DFT results

Formula & Case & Theory & Remark & Minimum energy thermochemically required for the reaction at 0 K [eV] \\
\hline
gas-phase ion-pair formation e⁻ + Fe(acac) → Fe⁺ + acac⁻ + e⁻ & acac: acetylacetonato & ωB97M-V//ωB97X-D3(BJ) & not checked against measurements; a ground state's spin is unsure & 8.57 \\
gas-phase EI fragmentation ScCl$_2$Br + e⁻ → [ScClBr]⁺ + Cl + 2e⁻ & - & B2GP-PLYP-D3(BJ)//ωB97X-D3(BJ) & not checked against measurements & 12.26 \\
gas-phase EI fragmentation IrCl(CO) + e⁻ → [Ir(CO)]⁺ + Cl + 2e⁻ & - & r²SCAN-D4//ωB97X-D3(BJ) & not checked against measurements & 12.25 \\
GeCl$_2$Br⁻ + Br dissociation channel of electron attachment to an isolated GeCl$_2$Br$_2$ molecule & - & r²SCAN-D4//ωB97X-D3(BJ) & not checked against measurements & -0.64 \\
gas-phase dissociative electron attachment e⁻ + SeEt2 → SeEt + C2H5⁻ & - & ωB97M-V//ωB97X-D3(BJ) & not checked against measurements & 2.79 \\
the gas-phase dissociative electron attachment e⁻ + MoO2Cl2(py) → MoOCl2(py) + O⁻ & py: pyridine & r²SCAN-D4//ωB97X-D3(BJ) & not checked against measurements; a ground state's spin is unsure & 4.37 \\
gas-phase dissociative ionization e⁻ + BHEt2 → BHEt + C2H5⁺ + 2 e⁻ & - & ωB97M-V//ωB97X-D3(BJ) & not checked against measurements & 12.34 \\
gas-phase ion-pair formation e⁻ + LaCl3(NCMe) → LaCl2(NCMe)⁺ + Cl⁻ + e⁻ & NCMe: acetonitrile & ωB97M-V//ωB97X-D3(BJ) & not checked against measurements & 6.85 \\
the gas-phase dissociative electron attachment e⁻ + Zr(NMe2)2(OH) → Zr(NMe2)(OH) + NMe2⁻ & - & ωB97M-V//ωB97X-D3(BJ) & not checked against measurements; a ground state's spin is unsure; spin-contaminated & 3.44 \\
gas-phase dissociative ionization e⁻ + In(tBu)2 → In(tBu)⁺ + tBu + 2 e⁻ & - & r²SCAN-D4//ωB97X-D3(BJ) & not checked against measurements & 6.88 \\
the gas-phase dissociative ionization e⁻ + IrO2F → IrOF⁺ + O + 2 e⁻ & - & ωB97M-V//ωB97X-D3(BJ) & not checked against measurements; unsure, as CCSD(T) disagrees & 14.61 \\
gas-phase dissociative electron attachment e⁻ + InCl2(NHtBu) → InCl2 + NHtBu⁻ & - & B2GP-PLYP-D3(BJ)//ωB97X-D3(BJ) & not checked against measurements & 2.04 \\
the gas-phase dissociative electron attachment e⁻ + IrCp(PMe3) → IrCp⁻ + PMe3 & - & r²SCAN-D4//ωB97X-D3(BJ) & not checked against measurements & 1.86 \\
gas-phase dissociative electron attachment e⁻ + SiCp → Si + Cp⁻ & - & CCSD(T)//ωB97X-D3(BJ) & not checked against measurements & 1.19 \\
dissociative electron ionisation of an isolated BH$_2$(CO) molecule into BH$_2$⁺, neutral CO and 2 outgoing electrons & - & CCSD(T)//ωB97X-D3(BJ) & not checked against measurements & 10.30 \\
gas-phase dissociative ionization e⁻ + GeCl3(NHMe) → GeCl3⁺ + NHMe + 2 e⁻ & - & PBE0-D3(BJ)//ωB97X-D3(BJ) & not checked against measurements & 11.68 \\
gas-phase EI fragmentation IrOF + e⁻ → [IrF]⁺ + O + 2e⁻ & - & r²SCAN-D4//ωB97X-D3(BJ) & not checked against measurements; includes a large, rough spin-orbit shift & 15.54 \\
gas-phase dissociative ionization e⁻ + Ir(acac)(CO) → Ir(acac) + CO⁺ + 2 e⁻ & acac: acetylacetonato & r²SCAN-D4//ωB97X-D3(BJ) & not checked against measurements & 17.27 \\
gas-phase dissociative electron attachment e⁻ + pyrazole → C3H3N2⁻ (SMILES C1=C[N]N=C1) + H & - & r²SCAN-D4//ωB97X-D3(BJ) & not checked against measurements & 1.73 \\
the gas-phase dissociative electron attachment e⁻ + Zr(MeCp)Me(OMe) → Zr(MeCp)(OMe)⁻ + CH3 & - & PBE0-D3(BJ)//ωB97X-D3(BJ) & not checked against measurements; a ground state's spin is unsure & 2.62 \\
gas-phase dissociative ionization e⁻ + ZnEt2(AsH3) → ZnEt(AsH3)⁺ + C2H5 + 2 e⁻ & - & r²SCAN-D4//ωB97X-D3(BJ) & not checked against measurements & 8.07 \\
gas-phase ion-pair formation e⁻ + ZnCl(NMe2) → ZnCl⁻ + NMe2⁺ + e⁻ & - & PBE0-D3(BJ)//ωB97X-D3(BJ) & not checked against measurements; a ground state's spin is unsure; the ion is taken intact, though it has a lower isomer & 9.30 \\
gas-phase dissociative ionization e⁻ + AlCl2(SMe) → AlCl2⁺ + SMe + 2 e⁻ & - & CCSD(T)//ωB97X-D3(BJ) & not checked against measurements & 11.64 \\
the gas-phase ion-pair formation e⁻ + SiOI → SiO⁺ + I⁻ + e⁻ & - & ωB97M-V//ωB97X-D3(BJ) & not checked against measurements & 8.93 \\